Calculated properties

amorphous HfO2 surface at a coverage of 6.7 OH per nm², N atom (bonded to 2 C and Si) of intact adsorbed SiH3(NiPr2), areal coverage of 0.84 per square nanometer by PBEsol ΔSCF on r2SCAN+rVV10 geometries (remark: its lab check passed, but had no case like this; one small patch, and a learned potential made the glass) => core-level N 1s binding energy (from the vacuum level of the adsorbate-free surface, calibrated to one measured line) 403.06 eV
bare TiN (100) substrate, N atom (bonded to 3 C, and to Ti of the surface) of intact adsorbed NEt3, areal coverage of 0.86 per square nanometer by PBEsol ΔSCF on r2SCAN+rVV10 geometries (remark: its lab check passed, but had no case like this; the hole is probably overscreened in this small cell) => core-level N 1s binding energy (from the Fermi level, calibrated to one measured line) 400.97 eV, core-level N 1s binding-energy shift (relative to the substrate's own line) 3.54 eV
bare Mo(110) slab, N atom (in N2; bonded to N, and to 3 Mo of the surface; one of 2 alike) of reacted N2O (split into N2 (on Mo) and O (on Mo)), areal coverage of 0.89 per square nanometer by PBEsol ΔSCF on r2SCAN+rVV10 geometries (remark: other products may be lower) => core-level N 1s binding energy (from the Fermi level, calibrated to one measured line) 398.56 eV
H/Si(111) (1 ML, one H on each top Si), N atom (in N2, which has no bond to the surface; bonded to N; one of 2 alike) of reacted N2O (split into N2 (with no bond to the surface) and O (on Si)), areal coverage of 0.87 per square nanometer by PBEsol ΔSCF on r2SCAN+rVV10 geometries (remark: other products may be lower; less sure, as electrons probably drifted into a level that the hole pulls down; a charge-transfer final state, so the main line may lie higher) => core-level N 1s binding energy (from the vacuum level of the adsorbate-free surface, calibrated to one measured line) 406.15 eV
Ru(0001)-p(2×2)-O (θ = 1/4, hcp sites), N atom (bonded to 3 C) of intact adsorbed NEt3, areal coverage of 0.99 per square nanometer by RPBE ΔSCF on r2SCAN+rVV10 geometries (remark: its lab check passed, but had no case like this) => core-level N 1s binding energy (from the Fermi level, calibrated to one measured line) 398.73 eV
bare Co(0001), N atom (bonded to 2 C and Si, and to Co of the surface; one of 2 alike) of intact adsorbed SiMe2(NMe2)2, coverage 1.19 per nm² by PBEsol ΔSCF on r2SCAN+rVV10 geometries (remark: its lab check passed, but had no case like this; the hole is probably overscreened in this small cell) => core-level N 1s binding energy (from the Fermi level, calibrated to one measured line) 399.58 eV
amorphous SiO2 surface at a coverage of 4.1 OH per nm², N atom (in a molecule with no bond to the surface; bonded to 2 C and Si; accepting an H bond from O) of intact adsorbed SiMe3(NMe2), areal coverage of 0.69 per square nanometer by PBEsol ΔSCF on r2SCAN+rVV10 geometries (remark: its lab check passed, but had no case like this; one small patch, and a learned potential made the glass; the surface is metastable, as it has a lower form) => core-level N 1s binding energy (from the vacuum level of the adsorbate-free surface, calibrated to one measured line) 404.62 eV
Si3N4 on the polar planes of GaN, mean line of the regular N atoms inside the GaN in a stack by PBEsol ΔSCF on HSE06 geometries (remark: one small model of the interface) => core-level N 1s binding energy (from the valence band maximum of GaN, calibrated to one measured line) 396.15 eV
bare (0001) face of beta-Si3N4, surface N atom (bonded to 2 Si, and to Zn of the adsorbate; 0.2 Å below the adsorbate-free surface's top heavy atom; N-Si 1.69 to 1.73 Å, N-adsorbate Zn 1.95 Å) beside reacted ZnEt2 (split into C2H5Zn (on N and Si) and C2H5 (on Si)), areal coverage of 0.67 per square nanometer by HSE06 ΔSCF on r2SCAN+rVV10 geometries (remark: its lab check passed, but had no case like this; the surface is metastable, as it has a lower form; other products may be lower) => core-level N 1s binding energy (from the vacuum level of the adsorbate-free surface, calibrated to one measured line) 402.14 eV, core-level N 1s binding-energy shift (relative to the substrate's own line) -0.52 eV
pristine C54 TiSi2(001), N atom (bonded to 2 Si and 2 Ti of the surface) of reacted NO (split into N (on Si and Ti) and O (on Si and Ti)), areal coverage of 0.64 per square nanometer by r2SCAN ΔSCF on r2SCAN+rVV10 geometries (remark: its lab check passed, but had no case like this; the thin slab distorts; the surface is metastable, as it has a lower form; other products may be lower) => core-level N 1s binding energy (from the Fermi level, calibrated to one measured line) 396.80 eV
hydroxylated monoclinic ZrO2(-111) surface (4.5 bridging OH/nm²), N atom (bonded to H and 2 Si, and to Zr of the surface; donating an H bond to O) of intact adsorbed SiMe3(NHSiMe3), areal coverage of 0.75 per square nanometer by PBEsol ΔSCF on r2SCAN+rVV10 geometries (remark: its lab check passed, but had no case like this; a bond of the surface opens) => core-level N 1s binding energy (from the vacuum level of the adsorbate-free surface, calibrated to one measured line) 402.80 eV
bare, unpassivated amorphous InGaZnO4, N atom (bonded to 2 C and Sn) of intact adsorbed Sn(NMe2)4, areal coverage of 0.86 per square nanometer by PBEsol ΔSCF on r2SCAN+rVV10 geometries (remark: its lab check passed, but had no case like this; one small patch, and a learned potential made the glass) => core-level N 1s binding energy (from the vacuum level of the adsorbate-free surface, calibrated to one measured line) 403.74 eV
GaN(10-10), with one F on each top Ga and one H on each top N, surface N atom (bonded to 4 Ga; 2.5 Å below the surface's top heavy atom; one of 6 alike) by r2SCAN ΔSCF on r2SCAN+rVV10 geometries (remark: its lab check passed, but had no case like this) => core-level N 1s binding energy (from the vacuum level, calibrated to one measured line) 403.87 eV, core-level N 1s binding-energy shift (relative to the substrate's own line) 0.15 eV, initial-state part of the N 1s shift (relative to the substrate's own line) -0.08 eV, final-state (screening) part of the N 1s shift (relative to the substrate's own line) 0.23 eV
AlN(0001) with 0.75 ML NH2 and 0.25 ML NH3 together capping every top Al atom, surface N atom (bonded to 2 H and N; accepting 2 H bonds from N; 1.1 Å above the adsorbate-free surface's top heavy atom) beside reacted XeF2 (split into Xe (with no bond to the surface), F (with no bond to the surface) and F (on Al)), areal coverage of 1.00 per square nanometer by r2SCAN ΔSCF on r2SCAN+rVV10 geometries (remark: its lab check passed, but had no case like this; the slab has an unscreened polarization field; the slab's own field lowers the top's lines by roughly 0.55 eV against the substrate's; other products may be lower) => core-level N 1s binding energy (from the vacuum level of the adsorbate-free surface, calibrated to one measured line) 403.52 eV, core-level N 1s binding-energy shift (relative to the substrate's own line) 2.82 eV, initial-state part of the N 1s shift (relative to the substrate's own line) 1.43 eV
bare Cu(111) slab, N atom (in C4H13AlN; bonded to 3 C and Al) of reacted AlH3(NEtMe2) (split into C4H13AlN (on Cu) and H (on Cu)), areal coverage of 1.14 per square nanometer by PBEsol ΔSCF on r2SCAN+rVV10 geometries (remark: its lab check passed, but had no case like this; other products may be lower; the hole is probably overscreened in this small cell) => core-level N 1s binding energy (from the Fermi level, calibrated to one measured line) 401.24 eV
amorphous Al2O3 surface at a coverage of 7.2 OH per nm², N atom (bonded to 2 C and Si, and to Al of the surface) of intact adsorbed SiMe2(NMe2)2, areal coverage of 0.90 per square nanometer by PBEsol ΔSCF on r2SCAN+rVV10 geometries (remark: its lab check passed, but had no case like this; one small patch, and a learned potential made the glass; the surface is metastable, as it has a lower form) => core-level N 1s binding energy (from the vacuum level of the adsorbate-free surface, calibrated to one measured line) 405.12 eV